Simulation summary

Crystal	Symmetry	System	Functional	Remark	Electron work function [eV]
Zr6GeSb2	P-62m	(10-10) surface, 19.5 Å film	r²SCAN	-	3.8
YRh3P	I4mm	(100) surface, 3.9 Å film	HSE	-	4.1
monoclinic CrRu2(1 0 0) slab	C2/m, monoclinic	d_slab = 18.5 Å	HSEsol	-	4.4
orthorhombic CaNiAl(0 1 0) slab	Pbcm, orthorhombic	d_slab = 11.2 Å	r²SCAN	-	3.0
tetragonal HfNi8(1 0 0) slab	I4/mmm, tetragonal	d_slab = 7.6 Å	GGA-PBEsol	-	4.8
Sb2SeTe2	-	neutral tellurium-on-antimony antisite (next to 2 Se and 4 Te) in a sheet, 20-atom simulation cell	HSE	doubtful: a missing or small moment may come from starting with too little spin, or none	4.7
Ag3Cu4	R-3m	(11-20) surface, 4.1 Å film	r²SCAN	doubtful: the k-mesh, or the interpolation on it, may be too coarse	4.3
CaNbBi2O8	Cmmm	(010) surface, 3.6 Å film	r²SCAN	-	5.6
SrAl	-	slab cut parallel to the (10-10) plane, ~12 Å thick, outermost Al replaced by Ga	r²SCAN	-	2.7
tetragonal SrMg2Ag4(1 0 0) slab	I4/mmm, tetragonal	d_slab = 10.7 Å	BLYP	-	3.7
monoclinic Ga7Al3(1 1 0) slab	C2/m, monoclinic	d_slab = 11.5 Å	HSE	-	4.2
orthorhombic Ru3Ir(1 0 0) slab	Pmmn, orthorhombic	d_slab = 4.3 Å	GGA-PBEsol	-	5.2
orthorhombic Hf2TiN(0 1 0) slab	Immm, orthorhombic	d_slab = 10.2 Å	r2SCAN+D3(BJ)-ATM	-	3.4
trigonal Nb4V2Mo3(10-10) slab	P-3m1, trigonal	d_slab = 7.8 Å	MS-B86bl	-	3.7
MgZrSb	P4/nmm	(100) surface, 10.8 Å film	HSE12+SOC	-	4.0
hexagonal CoNiGe(10-10) slab	P-62m, hexagonal	d_slab = 5.7 Å	GGA-PBEsol	-	5.0